Simulation summary

Formula; Case; Method; Remark; Result
low quartz (silica); silicon-site tin paired with silicon-site carbon, charge 0, atom: C with 4 O at 1.39 to 1.40 Å, part of the defect; r2SCAN; -; Bader charge of C (ground state) 2.29 e
bare Ru(0001); "C atom (in C4H11OSi; bonded to 3 H and Si) of reacted SiMe3(OEt) (split into C4H11OSi (on Ru) and CH3 (on Ru)), coverage 0.99 per nm²"; r2SCAN on r2SCAN+rVV10 geometries; other products may be lower; "Bader charge of C (ground state) -0.75 e; Bader charge of C (with the core hole, counting its charge) -1.40 e; adsorbate's gain of Bader electrons with the core hole (which overstates the charge transfer) 0.60"